DFT results

[r2SCAN] MgSnO₃ (space group Pnma), 119Sn Mössbauer resonance: tin isomer shift referenced to SnO₂ or CaSnO₃ = 0.08 mm/s, ΔE_Q(Sn) = -0.56 mm/s, principal EFG component V_zz at the Sn site = 6.75 ×10²¹ V/m², (V_xx − V_yy)/V_zz at the Sn site = 0.23
[HSE06] BaVMoO₆ (space group C2): computed electronic band gap = 2.51 eV
[r2SCAN] MoPt₃ (space group P4/mmm): N(E_F) = 0.73 per eV per atom
[r2SCAN+U] CuCoCrO₄ (space group P4₁22): copper site moment = -0.60 Bohr magnetons, cobalt site moment = 0.04 Bohr magnetons, chromium site moment = 2.37 Bohr magnetons
[r2SCAN] Y₂ReB₆ (space group Pbam): elastic constant C11 = 477 GPa, elastic constant C12 = 66.3 GPa, elastic constant C13 = 104 GPa, elastic constant C22 = 472 GPa, elastic constant C23 = 101 GPa, elastic constant C33 = 417 GPa
[r2SCAN+rVV10] SrCrC (space group P4/nmm): mean imaginary dielectric constant ε₂ due to interband transitions at wavelengths of 800 to 2500 nm = 18
[r2SCAN] Ni₁₄CuGe (space group Amm2): Ni 3d partial density of states at the Fermi level per eV per Ni atom = 1.09, Cu 3d partial density of states at the Fermi level per eV per Cu atom = 0.17, Ge 4s partial density of states at the Fermi level per eV per Ge atom = 0.066, Ge 4p partial density of states at the Fermi level per eV per Ge atom = 0.22
[r2SCAN] Pd₂AuSn₄ (space group R-3m): average Bader volume per Pd atom = 20.2 Å^3, average Bader volume per Au atom = 24.4 Å^3, average Bader volume per Sn atom = 22.3 Å^3
[r2SCAN] Ca₂Ni₂Ge (space group C2/c): resistivity × MFP, worst axis = 40.9 ×10⁻¹⁶ Ω m²
[r2SCAN] GdPdIn (space group P-62m): magnetisation μ_0M = 1.31 T, spin polarization at the Fermi level = -11 %
[r2SCAN] Ag₆AuIn (space group P4/mmm): σ_abs/V for a small spherical nanoparticle in water at λ = 400–700 nm = 31 μm²/μm³, σ_abs/V for a small spherical nanoparticle in water at λ = 700–1350 nm = 1.3 μm²/μm³
[r2SCAN+rVV10] RbLiI2Br6 (space group P1): nearest-neighbour bond length d(Li–Br) = 2.57 Å, nearest-neighbour bond length d(I–Br) = 2.68 Å, nearest-neighbour bond length d(Rb–Br) = 3.36 Å